Crystal  Symmetry  Functional  Result
Ru2Ni2Cu2AlGa  P4mm  PET-OMat-S (machine-learned potential)  C44 113.2 GPa; Poisson's ratio (Voigt–Reuss–Hill average) 0.353
Mo3VSe8  Imm2, No. 44  r²SCAN+rVV10  calculated Eg 0.00 eV